First-principles data

When Ti5NbNi6Ag3 [Cm] (close pair) is calculated with GGA-PBEsol, the electronic DOS in a window of about ±0.4 eV centered on the Fermi energy is 0.868 states/eV per atom and the energy of the pair relative to the two isolated defects is 0.025 eV.
When Mg4Se5Te3Zn4 [P1] is calculated with HSE, the calculated bandgap energy is 2.56 eV.